TaIrCu4 [F-43m] by PET-OMAD-S (machine-learned potential) => E_form -0.16 eV atom⁻¹
Au2Ag2Ga [Cmcm] by SevenNet-l3i5 (machine-learned potential) => E_form -0.07 eV atom⁻¹
SrMoO4 [I4_1/amd] by DFT-PBEsol => E_form -2.61 eV atom⁻¹; vs measured: SrMoO4 (I41/a): formation enthalpy -2.67 eV/atom (298 K)
Rb2ScSbSe4 [P2/m] by DFT (LDA) => E_form -1.18 eV atom⁻¹